{"compound": "BaSrBiSbO6", "space_group": "R3", "method": "r²SCAN", "volume [Å³/atom]": 15.3}
{"compound": "HfNi2As2", "space_group": "P-3m1", "method": "PBEsol", "lowest zone-center optical phonon frequency (negative if imaginary) [cm-1]": 89.43}